First-principles data

CuZn2GaTe4 (I-42m, #121) by r²SCAN => heat of formation -0.5 eV atom⁻¹
Zr7Ni2As8 (Pm, #6) by r²SCAN => heat of formation -1.1 eV atom⁻¹
LiRhAl2 (R-3m, #166) by r²SCAN => heat of formation -0.7 eV atom⁻¹
Sr11GdBi11Cu12MgS36 (Pm, #6) by r²SCAN => heat of formation -1.1 eV atom⁻¹
GaTe (Cmc21, #36) by r2SCAN+D4 => heat of formation -0.4 eV atom⁻¹ [experiment: GaTe (C2/m): formation enthalpy -78.8 kJ/mol (298 K, calorimetry)]
MgCdZn2Se4 (I-42m, #121) by r2SCAN+rVV10 => heat of formation -0.9 eV atom⁻¹
ScAl2Se4 (R-3m, #166) by vdW-DF-cx => heat of formation -1.1 eV atom⁻¹
Y12BiTa3O28 (P2, #3) by r2SCANh => heat of formation -3.6 eV atom⁻¹